{"compound": "NbWSe4", "space_group": "Cm", "method": "SCAN", "remark": "doubtful: it includes the strain energy of another functional's geometry", "formation energy [eV atom⁻¹]": -0.7}
{"compound": "CdZnGa4O8", "space_group": "C2/m", "method": "PBE+D3", "remark": "doubtful: it includes the strain energy of another functional's geometry", "formation energy [eV atom⁻¹]": -1.7}
{"compound": "Pt2CdSe3", "space_group": "P-3m1", "method": "DFT (LDA)", "formation energy [eV atom⁻¹]": -0.4}
{"compound": "Zr3AlC2 MAX phase", "space_group": "P63/mmc", "method": "DFT (PBEsol)", "formation energy [eV atom⁻¹]": -0.8}
{"compound": "STO", "space_group": "P4mm", "method": "r2SCAN+rVV10", "formation energy [eV atom⁻¹]": -3.5, "experimental value": "SrTiO3 (cubic, Pm-3m): formation enthalpy -1684 kJ/mol, or -3.491 eV/atom"}
{"compound": "Lu4TiO4Se4", "space_group": "C2/m", "method": "MACE-MPA-0 (machine-learned potential)", "formation energy [eV atom⁻¹]": -2.7}
{"compound": "PbSiGe2", "space_group": "P-4m2", "method": "DFT (PBEsol)", "formation energy [eV atom⁻¹]": 0.2}
{"compound": "Ti4CrN5", "space_group": "Immm", "method": "SevenNet-0 (machine-learned potential)", "formation energy [eV atom⁻¹]": -1.5}